With HISS, we obtain for Ga vacancy near the pseudomorphic Al0.25Ga0.75N/GaN(0001) interface (d = 1.0 Å into GaN from interface 1, the (0001) (Ga-polar) face of GaN against Al0.25Ga0.75N, 4-fold N coordination, Fermi level at the GaN valence-band maximum, vs. α-Ga) (remark: one site in one model; a broken-symmetry spin state; a hybrid's energy for a metal is a doubtful reference; not checked against measurements) a ΔH_f (q = +1) of 6.69 eV.